Simulation summary

DFT-r2SCAN run on Ba15SrCa4 (001) surface (space group P4/mmm), top layer half a layer of BaSr, then 2 Ba finished: directionally averaged tensile surface stress = 0.4 N/m
DD-RSH-CAM run on Sr3Sc2O6 (space group I4/mmm), H in an interstitial position (H_i) finished: (−/+) level relative to the valence band maximum = 3.56 eV, (−/+) level's depth below the conduction band minimum = 1.95 eV
DFT-r2SCAN run on Ni2Pd5 (101) surface (space group I4/mmm), top layer half a layer of Pd, then Pd and Ni finished: directionally averaged tensile surface stress = 0.9 N/m
r²SCAN+rVV10 with HSE06 band edges run on Cd2Sn2SbP3 (space group C2), missing Sb atom (VSb), defect formation energy minimized over growth conditions (remark: further charges may be stable) finished: defect formation energy of the 0 charge state for EF at the valence band edge = 1.50 eV, defect formation energy of the -1 charge state for EF at the valence band edge = 1.74 eV
DFT-r2SCAN run on tetragonal TiIr (101) surface, top layer TiIr, then TiIr finished: specific surface energy = 1.85 J m-2
r²SCAN+rVV10 with HSE06 band edges run on beta-GaSe (space group P63/mmc), F on Se's site, in the growth that favours it most finished: E_form (EF at midgap) = 1.68 eV
DFT-r2SCAN run on Ba4Sc3O10 (001) surface (space group I4/mmm), top layer O, then Ba finished: electron work function = 4.19 eV
r²SCAN with HSE06 band edges run on ZnBe2S3 (space group Fdd2), N atom occupying a S lattice site (NS), site 16b, x/a = 0.02, y/b = 0.42, z/c = 0.62 finished: (−/0) level relative to the valence band maximum = 0.54 eV, (−/0) level's depth below the conduction band minimum = 3.56 eV
r²SCAN+rVV10 with HSE06 band edges run on W3MoS8 (space group P-6m2), missing W atom (VW), 1a site (0, 0, 0), most favorable growth conditions for the defect finished: defect formation energy of the 0 charge state for EF at the valence band edge = 4.09 eV, defect formation energy of the -1 charge state for EF at the valence band edge = 4.48 eV, defect formation energy of the -2 charge state for EF at the valence band edge = 5.16 eV
r²SCAN with HSE06 band edges run on Mg2AsN3 (space group Cmc21), As on Mg's site, in equilibrium with the phases into which the crystal would decompose (remark: further charges may be stable) finished: E_form (EF at midgap) = 3.42 eV
r²SCAN+U run on triclinic NiV2O6, neutral missing vanadium atom (Va_V), under V-rich conditions, 2i site with fractional coordinates 0.45, 0.71, 0.47 finished: energy of formation = 10.16 eV
DFT-r2SCAN run on BaGe2F6 (space group C2/c), (11-1) surface, ending in F over F (out of GeF), Ge (out of GeF) and F, from the bulk band edges finished: EA = 1.79 eV